Calculated properties

La3Mn2N5 in Immm by DFT-r2SCAN → r2SCAN saturation magnetization μ_0M_s 0.00 T
FeNi2 in Immm by DFT-r2SCAN → r2SCAN saturation magnetization μ_0M_s 1.48 T, anisotropy field μ0H_A (self-consistent r2SCAN) 1.4 T, upper bound on the magnetic energy product calculated self-consistently with r²SCAN 435 kJ/m³, magnetic hardness parameter κ (self-consistent r2SCAN) 0.70
MnFeO3 in Cc by DFT-r2SCAN → r2SCAN saturation magnetization μ_0M_s 0.00 T
Co3C in Pnma by DFT-r2SCAN → r2SCAN saturation magnetization μ_0M_s 1.27 T, anisotropy field μ0H_A (self-consistent r2SCAN) 1.2 T, upper bound on the magnetic energy product calculated self-consistently with r²SCAN 320 kJ/m³, magnetic hardness parameter κ (self-consistent r2SCAN) 0.69